Simulation summary

- intermetallic Al₄Ca (I4/mmm), aluminum-on-calcium antisite defect (Al_Ca): RPBE + defect scattering theory (remark: not checked against measurements) Δρ0,avg/c in the dilute limit 8.81 μΩ cm per at.%
- dinickel silicide (Ni₂Si) (Pnma), nickel-on-silicon antisite defect (Ni_Si): r2SCAN + defect scattering theory (remark: not checked against measurements) Δρ0,avg/c in the dilute limit 18.8 μΩ cm per at.%, Δρ0,a/c in the dilute limit 18.1 μΩ cm per at.%, specific residual resistivity along the b axis (dilute limit) 18.3 μΩ cm per at.%, dilute-limit defect resistivity per at.% for current along c 19.9 μΩ cm per at.%